Computed values

When F on O's site in HfO2 (Pca21) (charge 0, spin 1/2, on the O site with 3 Hf at a mean 2.10 Å, about C1 symmetry, nucleus: Hf with 7 O at 2.03 to 2.27 Å, 5.77 Å from the atom with the most spin) is calculated with DD-PBE0 on HSE06 geometries (remark: this charge is never the stable one; the electron may be partly the host's own), the net spin on the atom (in its Voronoi cell) is 0.004 electrons.

When the gas-phase silylation MoO2Cl2 + SiH4 → MoO2(SiH3)Cl + HCl is calculated with PBE0-D3(BJ)//ωB97X-D3(BJ) (remark: not checked against measurements; a species has a lower, rearranged form), the reaction enthalpy at 298 K is 105.4 kJ/mol.

When a F substitutional on Al in IrAl (Pm-3m, #221) is calculated with r²SCAN + defect scattering theory (remark: not checked against measurements; may not be converged with the cell's size; spin-orbit coupling would change it), the residual resistivity in the dilute limit is 13.0 μΩ cm per at.%.

When a Ga atom (bonded to 4 O at 1.82 to 1.93 Å) in a-InGaZnO (In:Ga:Zn = 2:2:1) (sample 2, generated by quenching, no defect introduced) is calculated with r²SCAN with semicore states (remark: such values missed their lab check; a learned potential made the glass), the quadrupole coupling C_Q of ⁷¹Ga is -19.1 MHz.

When Ir(CO)4* → Ir(CO)3* + CO* on Ir(111) is calculated with RPBE//rev-vdW-DF2 (remark: this method puts whole depositions too far uphill; a ligand is bound by another atom than usual), the reaction energy (each species adsorbed separately) is -1.10 eV.

We ran r²SCAN+SOC + Boltzmann transport with a constant mean free path on YMgAl (P-62m, #189) (relaxed using the r2SCAN functional) (remark: not checked against measurements) and found that its transverse orbital magnetoresistance Δρ/ρ (averaged over three axes, with field times mean free path at 100 T nm) is 2.3 %, its transverse orbital magnetoresistance Δρ/ρ (averaged over three axes, with field times mean free path at 1000 T nm) is 100 %, its longitudinal orbital magnetoresistance Δρ/ρ (averaged over three axes, with field times mean free path at 100 T nm) is 0.54 % and its longitudinal orbital magnetoresistance Δρ/ρ (averaged over three axes, with field times mean free path at 1000 T nm) is 11 %.

We ran transition-state theory on r²SCAN+rVV10 on the etch step (*O)3SiH + HCl(g) → (*O)2SiHCl + *OH (HCl breaking the Si-O back bond) on α-cristobalite SiO2 cut along the (101) plane and hydroxylated to 4.9 Q³ Si–OH groups per nm² (lateral cell size: 1.63 nm²) (remark: this method missed its lab check on barriers) and found that its log10 of the rate of crossing the barrier in s⁻¹ (from the gas at 1 Torr, per free site, 25 °C) is -16.5, its log10 of the rate of crossing the barrier in s⁻¹ (from the gas at 1 Torr, per free site, 250 °C) is -8.5, its log10 of the rate of crossing the barrier in s⁻¹ (from the gas at 1 Torr, per free site, 600 °C) is -4.1, its log10 of the rate constant of crossing the barrier in s⁻¹ (from the adsorbed state, 25 °C) is -14.4, its log10 of the rate constant of crossing the barrier in s⁻¹ (from the adsorbed state, 250 °C) is -3.0 and its log10 of the rate constant of crossing the barrier in s⁻¹ (from the adsorbed state, 600 °C) is 3.0.

When [Hf(C6H5O7)(OH)2(H2O)2]- in aqueous media (capped octahedral, singlet, ligand bound by 1 alcohol O and 2 carboxyl O, protonated at carboxyl O; ligand, in any protonation state: citrate) is calculated with B3LYP-D4/C-PCM with no outer waters, the O-H bond length of the most positive H is 0.971 Å, the zero-point energy is 502.4 kJ/mol and the coordination number of Hf is 7.

When interstitial H in anatase TiO2 (I41/amd) (charge +1, atom: O with 1 H at 0.98 Å and 3 Ti at 2.09 to 2.18 Å, 1.0 Å from the defect) is calculated with r²SCAN ΔSCF (remark: such values missed their lab check; r2SCAN's shift here is over 25% off that measured for like bonds), the core-level O 1s binding-energy shift (relative to the perfect crystal) is 1.84 eV, the initial-state part of the O 1s shift (relative to the perfect crystal) is 0.87 eV and the final-state (screening) part of the O 1s shift (relative to the perfect crystal) is 0.97 eV.

We ran LAK on r²SCAN geometries on a Zn atom (bonded to 4 O at 1.93 to 2.00 Å) in a-InGaZnO (In:Ga:Zn = 1:1:4) (sample 3, generated by quenching, no defect introduced) (remark: such values missed their lab check; a learned potential made the glass) and found that its quadrupole coupling C_Q of ⁶⁷Zn is 9.5 MHz.

We ran ωB97M(2)//PBE0-D3(BJ) on the gas-phase reaction AlMe2(NEtMe) → AlMe2 + NEtMe (remark: not checked against measurements) and found that its bond dissociation enthalpy at 298 K is 402.3 kJ/mol.

We ran rev-vdW-DF2 on C2H6 on the Al-terminated (110) surface of Al3Ta and found that its zero-point energy change on adsorption is 0.01 eV, its net Bader charge on the adsorbate is -0.05 e, its work function change on adsorption (one adsorbate per 1.4 nm²) is -0.05 eV and its highest harmonic wavenumber of the adsorbate is 3007 cm-1.